DFT results

* CuHg2GaTe4 (I-4): PET-OMat-S (machine-learned potential) compression modulus 40 GPa
* YLa2O3 (P-3m1, trigonal): HSE06 compression modulus 134 GPa
* AuAlS2 (R-3m): rev-vdW-DF2 compression modulus 83 GPa
* Pt10TaHf (C2/m, monoclinic): MACE-MPA-0 (machine-learned potential) compression modulus 242 GPa
* TiCrN (P4/nmm): HSE06 compression modulus 293 GPa
* ordered Sn0.5Ge0.125Si0.375 (Cm, monoclinic): PET-OMat-S (machine-learned potential) compression modulus 49 GPa
* ZrMg6O8 (Fm-3m, cubic): vdW-DF2 compression modulus 121 GPa
* ZnInNb4C2 (P-6m2, hexagonal): PBEsol compression modulus 174 GPa
* TiTaNb2C2 (P3m1): PET-OMAD-S (machine-learned potential) compression modulus 184 GPa
* Al2CuAsS2 (I-4m2, tetragonal): PBEsol compression modulus 84 GPa
* ZnInYLa (F-43m, cubic): PBEsol+SOC compression modulus 59 GPa
* ZrY2P3 (I4/mmm, tetragonal): MACE-MPA-0 (machine-learned potential) compression modulus 104 GPa